Computed values

| Formula | Symmetry | Method | Calculated band gap [eV] |
|---|---|---|---|
| orthorhombic lanthanum lutetium iridium telluride (LaLu₅IrTe₂) | Amm2 | r²SCAN | 0.00 |